Formula, experiment, Theory, Remark, Result
Cmcm MgTi2O5(001) on Pnma MoO3(100), -, r2SCAN+rVV10 with HSE06 band edges, -, valence band offset of MgTi₂O₅ with respect to MoO₃ 2.29 eV; conduction band offset of MgTi₂O₅ with respect to MoO₃ 3.54 eV
SnTe (100)/K₂MgH₄ (001) interface, -, r2SCAN+rVV10 with HSE06 band edges, -, valence band offset of SnTe with respect to K₂MgH₄ 1.07 eV; conduction band offset of SnTe with respect to K₂MgH₄ -3.28 eV
TiO₂ (101) (I4₁/amd)/BeSe (110) interface, -, r2SCAN+rVV10 with HSE06 band edges, -, valence band offset of TiO₂ with respect to BeSe -2.97 eV; conduction band offset of TiO₂ with respect to BeSe -2.71 eV
monoclinic Al₂O₃ (100)/orthorhombic CsPbBr₃ (010) interface, -, r2SCAN+rVV10 with HSE06 band edges, -, valence band offset of Al₂O₃ with respect to CsPbBr₃ -2.70 eV; conduction band offset of Al₂O₃ with respect to CsPbBr₃ 2.27 eV
Si (111)/Ba₅Nb₄O₁₅ (0001) interface, -, r2SCAN+rVV10 with HSE06 band edges, -, valence band offset of Si with respect to Ba₅Nb₄O₁₅ 1.17 eV; conduction band offset of Si with respect to Ba₅Nb₄O₁₅ -1.82 eV
NaF (100)/BeO (112̄0) interface, -, r2SCAN+rVV10 with HSE06 band edges, -, valence band offset of NaF with respect to BeO -2.93 eV; conduction band offset of NaF with respect to BeO -3.68 eV
hexagonal BN (0001)/AlF₃ (101̄1) interface, -, r2SCAN+rVV10 with HSE06 band edges, -, valence band offset of BN with respect to AlF₃ 7.44 eV; conduction band offset of BN with respect to AlF₃ 2.21 eV
SnS₂ (0001)/InSe (0001) (P6̄m2) interface, -, r2SCAN+rVV10 with HSE06 band edges, -, valence band offset of SnS₂ with respect to InSe -1.48 eV; conduction band offset of SnS₂ with respect to InSe -0.301 eV
Xe (100)/RuSe₂ (100) interface, -, r2SCAN+rVV10 with HSE06 band edges, -, valence band offset of Xe with respect to RuSe₂ -3.04 eV; conduction band offset of Xe with respect to RuSe₂ 2.71 eV
"NaF (100)/CaF₂ (110) interface, coincidence cell 2", -, r2SCAN+rVV10 with HSE06 band edges, -, valence band offset of NaF with respect to CaF₂ 0.203 eV; conduction band offset of NaF with respect to CaF₂ -0.453 eV
Pm-3m KMgF3(100) on P4/nmm Ba2OTe(001), -, r2SCAN+rVV10 with HSE06 band edges, -, valence band offset of KMgF₃ with respect to Ba₂OTe -5.12 eV; conduction band offset of KMgF₃ with respect to Ba₂OTe 2.27 eV
SnF₄ (001)/Ge (100) interface, -, r2SCAN+rVV10 with HSE06 band edges, -, valence band offset of SnF₄ with respect to Ge -6.03 eV; conduction band offset of SnF₄ with respect to Ge -1.15 eV
NaI (100)/ScNiBi (100) interface, -, r2SCAN+rVV10 with HSE06 band edges, -, valence band offset of NaI with respect to ScNiBi -3.96 eV; conduction band offset of NaI with respect to ScNiBi 0.306 eV
Cmc21 Ca3Ti2O7(100) on I-4 ZnAl2Se4(100), -, r2SCAN+rVV10 with HSE06 band edges, -, valence band offset of Ca₃Ti₂O₇ with respect to ZnAl₂Se₄ 1.53 eV; conduction band offset of Ca₃Ti₂O₇ with respect to ZnAl₂Se₄ 2.33 eV
Na₂O (110)/Na₂PtO₂ (001) interface, -, r2SCAN+rVV10 with HSE06 band edges, -, valence band offset of Na₂O with respect to Na₂PtO₂ -1.27 eV; conduction band offset of Na₂O with respect to Na₂PtO₂ -0.868 eV
Xe (110)/Lu₂O₃ (110) interface, -, r2SCAN+rVV10 with HSE06 band edges, -, valence band offset of Xe with respect to Lu₂O₃ -2.23 eV; conduction band offset of Xe with respect to Lu₂O₃ -0.981 eV
Fm-3m CeO2(111) on Fd-3m Si(111), -, r2SCAN+rVV10 with HSE06 band edges, -, valence band offset of CeO₂ with respect to Si -1.81 eV; conduction band offset of CeO₂ with respect to Si 0.555 eV
CaMoO₄ (101)/Ca₄Sb₂O (001) interface, -, r2SCAN+rVV10 with HSE06 band edges, -, valence band offset of CaMoO₄ with respect to Ca₄Sb₂O -4.74 eV; conduction band offset of CaMoO₄ with respect to Ca₄Sb₂O -1.28 eV
NdAlO₃ (101̄4)/BiAlO₃ (112̄0) interface, -, r2SCAN+rVV10 with HSE06 band edges, 4f levels left out, valence band offset of NdAlO₃ with respect to BiAlO₃ -0.350 eV; conduction band offset of NdAlO₃ with respect to BiAlO₃ 1.65 eV
AlPO₄ (0001)/NaBiO₃ (0001) interface, -, r2SCAN+rVV10 with HSE06 band edges, -, valence band offset of AlPO₄ with respect to NaBiO₃ 0.876 eV; conduction band offset of AlPO₄ with respect to NaBiO₃ 6.08 eV
PbBr₂ (001)/MgB₉N (0001) interface, -, r2SCAN+rVV10 with HSE06 band edges, -, valence band offset of PbBr₂ with respect to MgB₉N -1.84 eV; conduction band offset of PbBr₂ with respect to MgB₉N -0.677 eV
BaZnF₄ (010)/Zn₂SnO₄ (010) [spinel (110)] interface, -, r2SCAN+rVV10 with HSE06 band edges, -, valence band offset of BaZnF₄ with respect to Zn₂SnO₄ -3.39 eV; conduction band offset of BaZnF₄ with respect to Zn₂SnO₄ 0.963 eV
CdF₂ (111)/LuNbO₄ (221̄) interface, -, r2SCAN+rVV10 with HSE06 band edges, -, valence band offset of CdF₂ with respect to LuNbO₄ -2.14 eV; conduction band offset of CdF₂ with respect to LuNbO₄ -2.12 eV
K₂Se (110)/BaSrTi₂O₆ (100) [perovskite (110)] interface, -, r2SCAN+rVV10 with HSE06 band edges, -, valence band offset of K₂Se with respect to BaSrTi₂O₆ 1.41 eV; conduction band offset of K₂Se with respect to BaSrTi₂O₆ 1.07 eV
Ba₂SnO₄ (001)/SrIn₂P₂ (0001) interface, -, r2SCAN+rVV10 with HSE06 band edges, -, valence band offset of Ba₂SnO₄ with respect to SrIn₂P₂ -3.27 eV; conduction band offset of Ba₂SnO₄ with respect to SrIn₂P₂ 0.148 eV
Cs₂GeF₆ (111)/Ba₃P₂O₈ (0001) interface, -, r2SCAN+rVV10 with HSE06 band edges, -, valence band offset of Cs₂GeF₆ with respect to Ba₃P₂O₈ -4.31 eV; conduction band offset of Cs₂GeF₆ with respect to Ba₃P₂O₈ -2.58 eV
cubic HfO₂ (110)/P₂O₅ (100) interface, -, r2SCAN+rVV10 with HSE06 band edges, -, valence band offset of HfO₂ with respect to P₂O₅ 5.46 eV; conduction band offset of HfO₂ with respect to P₂O₅ 3.29 eV
CaO (100)/CaWO₄ (001) interface, -, r2SCAN+rVV10 with HSE06 band edges, -, valence band offset of CaO with respect to CaWO₄ 2.22 eV; conduction band offset of CaO with respect to CaWO₄ 1.95 eV
BiScO₃ (010)/Ge (110) interface, -, r2SCAN+rVV10 with HSE06 band edges, -, valence band offset of BiScO₃ with respect to Ge -3.07 eV; conduction band offset of BiScO₃ with respect to Ge -0.156 eV
"MgF₂ (100)/t-HfO₂ (100) interface, coincidence cell 2", -, r2SCAN+rVV10 with HSE06 band edges, -, valence band offset of MgF₂ with respect to HfO₂ -3.11 eV; conduction band offset of MgF₂ with respect to HfO₂ 0.213 eV
rhombohedral Al₂O₃ (0001)/rhombohedral Ga₂O₃ (0001) interface, "the interface of Al2O3 with Ga2O3: valence band offset 0.86 eV (Al2O3's edge is the higher, single crystal, Al2O3 by PVD, XPS Kraut method); the interface of Ga2O3 with Al2O3: conduction band offset 2.23 eV (Al2O3's edge is the higher, film, Al2O3 by ALD, type I, error 0.6 eV, XPS and REELS gaps)", r2SCAN+rVV10 with HSE06 band edges, -, valence band offset of Al₂O₃ with respect to Ga₂O₃ -0.0660 eV; conduction band offset of Al₂O₃ with respect to Ga₂O₃ 3.50 eV
orthorhombic CaSnO₃ (010)/CaTiO₃ (010) interface, -, r2SCAN+rVV10 with HSE06 band edges, -, valence band offset of CaSnO₃ with respect to CaTiO₃ -0.354 eV; conduction band offset of CaSnO₃ with respect to CaTiO₃ -0.0728 eV